SrIn2P2 [R-3m] by r2SCANh => calculated Eg 1.0 eV
Ge₃Pb₁₁ [R3m, no. 160] by TM => N(E) within ~0.4 eV of EF 0.304 states/eV per atom
Ir₅Ru [Cmmm, no. 65], +2% biaxial strain in the (001) plane by SevenNet-l3i5 (machine-learned potential) (remark: without LO-TO splitting) => highest-frequency Γ mode without LO–TO splitting 218 cm^-1
chalcopyrite CuBS₂, +3% biaxial strain in the (110) plane, other dimensions held by DFT (PBEsol) => energy difference ΔE with respect to the unstrained lattice 22.35 meV atom⁻¹, mean biaxial stress (tension positive) 8.098 GPa
Zn₂CdBeS₄ [Amm2, no. 38] by r2SCAN meta-GGA => lowest zone-centre optic mode frequency (negative when imaginary) 50.11 cm^-1, mean high-frequency relative permittivity 5.347, orientationally averaged refractive index in the long-wavelength limit 2.312
TaW2B6 [R-3m] by PET-OMAD-S (machine-learned potential) => modulus of rigidity (Hill average) 160.0 GPa, E_VRH 405.5 GPa, max. Γ phonon freq. (computed cell) 879.9 cm^-1, isotropic Poisson ratio (VRH) 0.267, polycrystalline longitudinal elastic wave velocity vl 6.259 km/s, S-wave velocity of the polycrystalline material 3.530 km/s
Pb₂SrCs₂Se₂S₂ [C2/m, no. 12] by DFT (PBEsol) => static k value 12
CdCsP [P6̄m2, no. 187] by HSE06 hybrid DFT => calculated minimum direct band gap 1.003 eV
WCoF₆ [R3̄, no. 148] by PET-OMat-S (machine-learned potential) => lowest zone-centre optic mode frequency (negative when imaginary) 93.32 cm^-1
In₃AlHg₂Y₆ [I4mm, no. 107] by PET-MAD-S 1.6 (machine-learned potential) => elastic stiffness constant C44 40.17 GPa, isotropic Poisson ratio (VRH) 0.335, polycrystalline longitudinal elastic wave velocity vl 3.536 km/s, S-wave velocity of the polycrystalline material 1.763 km/s, Debye temperature from elastic constants 199.5 K
In2GaBP4 [Pmm2] by DFT (PBEsol) => E_form -0.1 eV atom⁻¹
GaAl4N2P3 [I-4m2], +0.8% biaxial strain in the (001) plane by DFT-LDA => mean atomic volume 15 Å^3/atom
NiLa₂P₂ [I4/mmm, no. 139] by r2SCAN meta-GGA => density 5.322 g/cm3, mean distance to the closest neighbouring atom 2.421 Å, cell parameter a 4.221 Å, lattice parameter c 13.96 Å, average distance from the P site to its first coordination shell 2.128 Å
ZrTl₂F₆ [P3̄m1, no. 164], +2% biaxial strain in the (0001) plane by DFT (PBEsol) => lowest zone-centre optic mode frequency (negative when imaginary) -36.64 cm^-1, mean high-frequency relative permittivity 3.024, orientationally averaged refractive index in the long-wavelength limit 1.739, linear birefringence (e-ray index minus o-ray index) -0.041
hexagonal La2O3 [P-3m1], +2% uniaxial strain along [1-100], other dimensions held by vdW-DF-cx => energy difference ΔE with respect to the unstrained lattice 4.367 meV atom⁻¹, uniaxial normal stress (compression negative) 4.234 GPa
TiAgNaRb₂Se₄ [C222, no. 21] by optB88-vdW => calculated Eg 1.3 eV
In2Al2P3Sb [R3m] by r2SCAN meta-GGA => mean atomic volume 25 Å^3/atom
Zn₂Cd₂Mg₂SeS₅ [P1, no. 1] by r2SCAN meta-GGA => static k value 8
Bi₂Sr₃Se₆ [R3̄m, no. 166], -1.5% uniaxial strain along [1-100] by r2SCAN+D3(BJ) => lattice parameter c 61.75 Å, density 5.898 g/cm3, mean distance to the closest neighbouring atom 2.994 Å, distance from strontium to the closest atom in its first coordination shell 3.067 Å, d_max from Sr to its first coordination shell 3.084 Å, mean strain normal to the load axis 0.465 %
K₂Cs₂OCl₂ [I4/mmm, no. 139] by SevenNet-l3i5 (machine-learned potential) => lowest zone-centre optic mode frequency (negative when imaginary) 44.02 cm^-1
In₃Ti₄ [P6/mmm, no. 191] by MACE-MPA-0 (machine-learned potential) => E_form 0.1 eV atom⁻¹
SnCu₃ [I4/mmm, no. 139] by r2SCAN+SOC => N(E) within ~0.2 eV of EF 0.222 states/eV per atom, mean Fermi speed 10.26 10⁵ m/s
Ag3TaSe4 [P-43m] by PET-MAD-S 1.6+D3(BJ) (machine-learned potential) => E_form -0.4 eV atom⁻¹
HfZr2SnO8 [P-42m] by MACE-MPA-0 (machine-learned potential) => modulus of rigidity (Hill average) 42.24 GPa, E_VRH 119.1 GPa, elastic stiffness constant C11 314.3 GPa, elastic stiffness constant C12 177.2 GPa, elastic stiffness constant C13 147.6 GPa, elastic stiffness constant C33 409.8 GPa